First-principles data

the reaction cyclo[C(CHCH2)CHCHCHCHCH]* + O* → cyclo[C(CHCH)CHCHCHCHCH]* + OH* on Ru(0001)
functional: harmonic transition-state theory on r²SCAN+rVV10//rev-vdW-DF2
remark: the same calculation in rev-vdW-DF2 missed its lab check on barriers
200 °C forward rate constant per site at unit coverages, log10(k/s⁻¹): -3.4
300 °C forward rate constant per site at unit coverages, log10(k/s⁻¹): -0.5
400 °C forward rate constant per site at unit coverages, log10(k/s⁻¹): 1.6
lg(k_rev/s⁻¹) at 300 °C, site-normalised, unit coverages: 3.8